Simulation summary

r2SCAN+rVV10 predicts that CsTl2CaCl5 (Immm) has an electron effective mass along c of 1.0 m_0, an electron effective mass along a of 1.3 m_0 and a m_e*[010] of 3.6 m_0.
r2SCAN+rVV10 predicts that dirubidium tetrathiomolybdate (Pnma) has a m_e*[010] of 0.76 m_0, an electron effective mass along c of 1.6 m_0 and an electron effective mass along a of 1.7 m_0.
r2SCAN+rVV10 gives C4H8N6 (P21/c) a conduction-band effective mass at 4° from the c axis of 2.3 m_0, a m_e*[010] of 3.9 m_0 and a conduction-band effective mass 4° off the bc-plane normal of 26 m_0.
DFT (r2SCAN) predicts that CaBi2O4 (Imma) has a m_e*[010] of 0.57 m_0, an electron effective mass along c of 0.83 m_0 and an electron effective mass along a of 0.98 m_0.